Calculations on Mg<sub>2</sub>C in Fm-3m (+1.5% biaxial strain in the (001) plane) with BLYP (remark: doubtful) yield an average electronic part of the relative permittivity of 8.848 and a n<sub>∞</sub> (orientational average) of 2.975.
Calculations on V<sub>3</sub>Cr in P4/mmm with WC yield an electronic DOS in a window of about ±0.2 eV centered on the Fermi energy of 1.416 states/eV per atom and a Fermi-surface average of v<sub>F</sub> of 3.777 10⁵ m/s.
Calculations on ordered Cd<sub>0.8</sub>Zn<sub>0.2</sub>Te in I-4m2 with r2SCAN (remark: without LO-TO splitting) yield a maximum zone-center phonon frequency (no LO-TO splitting) of 175 cm-1.
With WC, we obtain for Nb<sub>2</sub>CSi in Pmm2 an electronic DOS in a window of about ±0.2 eV centered on the Fermi energy of 0.734 states/eV per atom and a Fermi-surface average of v<sub>F</sub> of 2.512 10⁵ m/s.
With LDA, we obtain for Y2ScInN4 in I4/mmm (remark: doubtful: it includes the strain energy of another functional's geometry) a ΔE<sub>f</sub> of -1.54 eV per atom.
With MACE-MPA-0 (machine-learned potential), we obtain for Sr<sub>2</sub>Hf<sub>3</sub>O<sub>8</sub> in C2/m an average volume per atom of 15.4 Å3/atom.
With HISS, we obtain for ordered GaAlTe<sub>1.5</sub>S<sub>0.5</sub>Se in P1 an average volume per atom of 28.2 Å3/atom.
Calculations on ordered Na<sub>0.5</sub>Li<sub>0.5</sub>O in P6<sub>3</sub>/mmc with r2SCAN yield a lowest optical-branch frequency at the BZ center (negative for an imaginary mode) of 102.3 cm-1, an average electronic part of the relative permittivity of 2.526 and a n<sub>∞</sub> (orientational average) of 1.589.